First-principles data

With transition-state theory on rev-vdW-DF2//r2SCAN+rVV10, we obtain for the reaction Mo(C6H6)2 → C12H11Mo* + H* (by C-H scission) at a full inhibitor layer of acetic acid (bound by AcOH → C2H3O* + O* + ½ H2; 3.9 per nm²) on clean Mo(110) (1.54 nm² supercell, gas pressure 10 Pa) (remark: not checked against measurements; a structure isn't fully relaxed; the top may be a constrained point on the way into the layer; with estimated vibrations) a log10 of the reactive uptake coefficient at 250 °C of -17.7. With transition-state theory on optB88-vdW//r2SCAN+rVV10, we obtain for the reaction [C4H7O]* + MoCl5 → Cl* + [C4H7O]MoCl4* at a full inhibitor layer of butanal (bound by butanal → C4H7O* + ½ H2; 5.6 per nm²), less one molecule per cell, on bare TiN(100) (1.78 nm² cell, gas at 10 Pa) (remark: not checked against measurements; an upper limit; with estimated vibrations) a log10 of the reactive uptake coefficient at 400 °C of 0.0. With transition-state theory with Eckart tunneling on ωB97M-V//ωB97X-D3(BJ), we obtain for the gas-phase reaction Si(OCH3)3(CH2CH2CH3) + Si(OH)2(OSiH3)2 → Si(OCH3)2(CH2CH2CH3)(OSi(OH)(OSiH3)2) + CH3OH (second reactant: a molecular model of a geminal silanol; surface modeled: silica) (remark: not checked against measurements) a log10(k∞/k_coll) at 100 °C of -17.2, a log10(k∞/k_coll) at 200 °C of -15.5, a log10(k∞/k_coll) at 300 °C of -14.3 and a log10(k∞/k_coll) at 400 °C of -13.4. With transition-state theory with Eckart tunneling on ωB97M-V//ωB97X-D3(BJ), we obtain for the silyl-transfer reaction Ga(CH₃)₃ + SiHCl₃ → Ga(SiCl₃)(CH₃)₂ + CH₄ in the gas phase (remark: not checked against measurements) a log10(k∞/k_coll) at 100 °C of -23.6, a log10(k∞/k_coll) at 200 °C of -19.8, a log10(k∞/k_coll) at 300 °C of -17.3 and a log10(k∞/k_coll) at 400 °C of -15.5. Calculations on the reaction C2H3O2* + NH3 → AcOH + NH2* at a full inhibitor layer of acetic acid (bound by AcOH → C2H3O2* + ½ H2; 6.7 per nm²) on clean Cu(111) (1.48 nm² supercell, gas pressure 10 Pa) with transition-state theory on r2SCAN+rVV10 (remark: this method missed its lab check on layers' densities and losses; other bonds change too) yield a log10 of the reactive uptake coefficient at 250 °C of -7.8. With transition-state theory on HSE06-D3(BJ)//r2SCAN+rVV10, we obtain for the reaction O-H* + MoCl5 → O-MoCl4* + HCl at a full inhibitor layer of aniline (bound by aniline + OH* → C6H6N* + H2O; 4.2 per nm²), less one molecule per cell, on Cu₂O(100) with a bridging OH density of 5.6 nm⁻², as a model of the native oxide on Cu (1.43 nm² supercell, gas pressure 10 Pa) (remark: not checked against measurements; an unconfirmed saddle; its electronic state is in doubt; with estimated vibrations) a log10 of the reactive uptake coefficient at 400 °C of -0.2. With transition-state theory on optB88-vdW//r2SCAN+rVV10, we obtain for the reaction [C6H6N]* + Ti(NMe2)4 → NMe2* + [C6H6N]Ti(NMe2)3 (Ti(NMe2)4 = tetrakis(dimethylamido)titanium) at a full inhibitor layer of aniline (bound by aniline + OH* → C6H6N* + H2O; 2.7 per nm²), less one molecule per cell, on amorphous TiO2 with 4.1 OH per nm² (1.46 nm² cell, gas at 10 Pa) (remark: not checked against measurements; no saddle was found; one patch of a glass that a learned potential made; the products lie above the transition state; with estimated vibrations) a log10 of the reactive uptake coefficient at 250 °C of -1.4. Calculations on gas-phase CH₃CH₂I activation by Co(CO)₂(NO) through oxidative addition to yield Co(C₂H₅)I(CO)₂(NO) with transition-state theory with Eckart tunneling on ωB97M-V//ωB97X-D3(BJ) (remark: this method missed its lab check on rates; spin-contaminated; may be far slower at low pressure; backside and radical paths weren't searched) yield a log10(k∞/k_coll) at 100 °C of -15.9, a log10(k∞/k_coll) at 200 °C of -13.8, a log10(k∞/k_coll) at 300 °C of -12.4 and a log10(k∞/k_coll) at 400 °C of -11.4.